Ni2Rh5Re (I4/mmm, no. 139), at 8 GPa by DFT (PBEsol) => density of states within about 0.2 eV of the Fermi level 1.191 states/eV per atom, spin polarisation near the Fermi level -5.59 %, largest spin moment on one atom 0.136 μB
Mg5NiIn (P4/mmm) by DFT (PBEsol) => density of states within about 0.2 eV of the Fermi level 0.397 states/eV per atom, shear modulus (Hill average) 30.47 GPa, Young's modulus (Hill average) 76.25 GPa, elastic constant C11 89.17 GPa, elastic constant C12 26.70 GPa, elastic constant C13 38.51 GPa
CuPtBa2 (R3m, no. 160) by r2SCAN meta-GGA => density of states within about 0.2 eV of the Fermi level 0.833 states/eV per atom, mean Fermi velocity 3.431 10⁵ m/s
Ga2Pt2La (P4/nmm, no. 129) by DFT (PBEsol) => density of states within about 0.2 eV of the Fermi level 0.729 states/eV per atom